{"compound": "orthorhombic AlP3N4", "space_group": "Pmm2", "method": "r2SCAN", "mean density of states in a window of roughly ±0.2 eV centred on EF [states/eV per atom]": 0.255}
{"compound": "hexagonal BaVSe3", "space_group": "P6_3/mmc", "system": "FM state", "method": "r2SCAN", "mean density of states in a window of roughly ±0.2 eV centred on EF [states/eV per atom]": 0.518, "spin polarization P close to the Fermi level [%]": 77.55, "largest local spin magnetic moment μ_spin [μ_B]": 1.501}
{"compound": "WTiS3Se", "space_group": "P3m1", "method": "r2SCAN+D3(BJ)", "remark": "doubtful", "mean density of states in a window of roughly ±0.2 eV centred on EF [states/eV per atom]": 0.221}
{"compound": "trigonal PbSi3C2Ge2", "space_group": "P3m1", "method": "PBE", "mean density of states in a window of roughly ±0.2 eV centred on EF [states/eV per atom]": 0.174}
{"compound": "hexagonal ThRu3Si2", "space_group": "P6/mmm", "method": "rVV10", "mean density of states in a window of roughly ±0.2 eV centred on EF [states/eV per atom]": 0.636}
{"compound": "MnCoPd3Ni3", "space_group": "P-4m2", "system": "+1% biaxial strain in the (001) plane, other dimensions held", "method": "PBEsol", "mean density of states in a window of roughly ±0.2 eV centred on EF [states/eV per atom]": 1.097, "spin polarization P close to the Fermi level [%]": -69.89, "largest local spin magnetic moment μ_spin [μ_B]": 3.521, "E(ε) − E(0) [meV per atom]": 3.277, "mean in-plane stress σ∥ (positive = tensile) [GPa]": 4.167}
{"compound": "wolfram", "system": "+2% biaxial strain in (001), no Poisson relaxation", "method": "PBEsol", "mean density of states in a window of roughly ±0.2 eV centred on EF [states/eV per atom]": 0.460, "average Fermi velocity [10⁵ m/s]": 7.824, "mean in-plane stress σ∥ (positive = tensile) [GPa]": 13.63}
{"compound": "rock-salt zinc telluride", "space_group": "Fm-3m", "method": "PBEsol", "mean density of states in a window of roughly ±0.2 eV centred on EF [states/eV per atom]": 0.494, "average Fermi velocity [10⁵ m/s]": 6.614}
{"compound": "antiperovskite Mn3GaC", "space_group": "Pm-3m", "method": "PBEsol", "mean density of states in a window of roughly ±0.2 eV centred on EF [states/eV per atom]": 0.728, "spin polarization P close to the Fermi level [%]": -38.28, "largest local spin magnetic moment μ_spin [μ_B]": 1.336, "isotropically averaged Drude plasma energy [eV]": 3.495, "mean ρ0 × λ over crystal directions [10⁻¹⁶ Ω m²]": 11.56, "observed": "ordered moment = 1.8 μB (cubic, for Mn, 4.2 K)"}
{"compound": "rhombohedral Zr3CN", "space_group": "R3c", "system": "under biaxial strain of +1.2% in the (0001) plane", "method": "LDA", "mean density of states in a window of roughly ±0.2 eV centred on EF [states/eV per atom]": 0.762, "E(ε) − E(0) [meV per atom]": 5.128, "mean in-plane stress σ∥ (positive = tensile) [GPa]": 4.736}
{"compound": "monoclinic Ta2Nb4C3", "space_group": "C2/m", "system": "C2/m-type order, 39% pairs of dissimilar atoms", "method": "PBE", "mean density of states in a window of roughly ±0.2 eV centred on EF [states/eV per atom]": 0.351}
{"compound": "orthorhombic MgSn2CdS4", "space_group": "Cmmm", "system": "pressurized to 4 GPa", "method": "r2SCAN", "mean density of states in a window of roughly ±0.2 eV centred on EF [states/eV per atom]": 0.130}
{"compound": "tetragonal CsLiCuF4", "space_group": "P4/mmm", "method": "rVV10", "mean density of states in a window of roughly ±0.2 eV centred on EF [states/eV per atom]": 0.130, "spin polarization P close to the Fermi level [%]": -99.15, "largest local spin magnetic moment μ_spin [μ_B]": 0.714}
{"compound": "trigonal PdAuSn2", "space_group": "P-3m1", "system": "uniaxially strained by -0.75% along [0001]", "method": "PBE", "mean density of states in a window of roughly ±0.2 eV centred on EF [states/eV per atom]": 0.399, "average Fermi velocity [10⁵ m/s]": 8.650, "E(ε) − E(0) [meV per atom]": 0.304, "tension-positive uniaxial stress [GPa]": -0.775}
{"compound": "tantalum(IV) telluride", "system": "sheet", "method": "PW91", "mean density of states in a window of roughly ±0.2 eV centred on EF [states/eV per atom]": 0.955}
{"compound": "Z phase (NbCrN)", "method": "WC", "mean density of states in a window of roughly ±0.2 eV centred on EF [states/eV per atom]": 0.390}
{"compound": "trigonal WNbS2Se2", "space_group": "P3m1", "system": "under biaxial strain of +3% in the (0001) plane", "method": "optB88-vdW", "mean density of states in a window of roughly ±0.2 eV centred on EF [states/eV per atom]": 0.513}
{"compound": "AlB2-type ZrB2", "space_group": "P6/mmm", "method": "LDA", "mean density of states in a window of roughly ±0.2 eV centred on EF [states/eV per atom]": 0.096}
{"compound": "cubic BaPbZrNbO6", "space_group": "F-43m", "method": "r2SCAN", "mean density of states in a window of roughly ±0.2 eV centred on EF [states/eV per atom]": 0.317}
{"compound": "monoclinic IrNi3Ge2Si2", "space_group": "Pm", "system": "under biaxial strain of +3% in the (100) plane", "method": "r2SCAN", "mean density of states in a window of roughly ±0.2 eV centred on EF [states/eV per atom]": 0.308}
{"compound": "fluorite-type PtSn2", "method": "LDA", "mean density of states in a window of roughly ±0.2 eV centred on EF [states/eV per atom]": 0.370, "average Fermi velocity [10⁵ m/s]": 9.001}
{"compound": "rhombohedral Ca2Hg3Ge", "space_group": "R-3m", "method": "r2SCAN", "remark": "doubtful: the k-mesh, or the interpolation on it, may be too coarse", "mean density of states in a window of roughly ±0.2 eV centred on EF [states/eV per atom]": 0.423}
{"compound": "tetragonal BaPd2Sb2", "space_group": "P4/mmm", "system": "under biaxial strain of +2% in the (001) plane", "method": "PBEsol", "mean density of states in a window of roughly ±0.2 eV centred on EF [states/eV per atom]": 0.353, "E(ε) − E(0) [meV per atom]": 7.288, "mean in-plane stress σ∥ (positive = tensile) [GPa]": 2.432}
{"compound": "orthorhombic MnFeCo2Ni4", "space_group": "Pmm2", "system": "uniaxial [100] strain of +2%, laterally clamped", "method": "PBE", "mean density of states in a window of roughly ±0.2 eV centred on EF [states/eV per atom]": 0.941, "spin polarization P close to the Fermi level [%]": -37.88, "largest local spin magnetic moment μ_spin [μ_B]": 3.129, "E(ε) − E(0) [meV per atom]": 3.070, "tension-positive uniaxial stress [GPa]": 4.715}
{"compound": "SrMg", "space_group": "Pm-3m", "method": "PBE+SOC", "mean density of states in a window of roughly ±0.2 eV centred on EF [states/eV per atom]": 0.909, "average Fermi velocity [10⁵ m/s]": 4.627}
{"compound": "rhombohedral CdSnSb2", "space_group": "R3m", "system": "under biaxial strain of -1.5% in the (0001) plane", "method": "PBE", "mean density of states in a window of roughly ±0.2 eV centred on EF [states/eV per atom]": 0.241, "average Fermi velocity [10⁵ m/s]": 4.621, "E(ε) − E(0) [meV per atom]": 3.949, "mean in-plane stress σ∥ (positive = tensile) [GPa]": -1.164}
{"compound": "B2 MgLi", "space_group": "Pm-3m", "method": "r2SCAN", "mean density of states in a window of roughly ±0.2 eV centred on EF [states/eV per atom]": 0.385, "average Fermi velocity [10⁵ m/s]": 9.623}
{"compound": "KInHf2Se6", "space_group": "Amm2", "method": "r2SCAN", "mean density of states in a window of roughly ±0.2 eV centred on EF [states/eV per atom]": 0.148}
{"compound": "monoclinic GeCSi6", "space_group": "Cm", "system": "under biaxial strain of -3.6% in the (100) plane", "method": "r2SCAN", "mean density of states in a window of roughly ±0.2 eV centred on EF [states/eV per atom]": 0.093, "E(ε) − E(0) [meV per atom]": 34.82, "mean in-plane stress σ∥ (positive = tensile) [GPa]": -8.792}
{"compound": "trigonal GaBiI", "space_group": "P-3m1", "method": "rev-vdW-DF2", "remark": "doubtful", "mean density of states in a window of roughly ±0.2 eV centred on EF [states/eV per atom]": 0.431}
{"compound": "orthorhombic Ti3HfCN3", "space_group": "Amm2", "system": "under biaxial strain of +1.5% in the (100) plane", "method": "vdW-DF-C09", "mean density of states in a window of roughly ±0.2 eV centred on EF [states/eV per atom]": 0.362, "E(ε) − E(0) [meV per atom]": 8.041, "mean in-plane stress σ∥ (positive = tensile) [GPa]": 8.254}
{"compound": "NiAs-type chromium(II) telluride", "space_group": "P6_3/mmc", "system": "under biaxial strain of +1% in the (0001) plane", "method": "PBE", "remark": "not the ground state", "mean density of states in a window of roughly ±0.2 eV centred on EF [states/eV per atom]": 1.233, "average Fermi velocity [10⁵ m/s]": 2.971, "largest local spin magnetic moment μ_spin [μ_B]": 3.372, "E(ε) − E(0) [meV per atom]": 0.670, "mean in-plane stress σ∥ (positive = tensile) [GPa]": 0.549, "observed": "unstrained CrTe (NiAs type, P63/mmc): ordered moment = 2.45 μB (for Cr)"}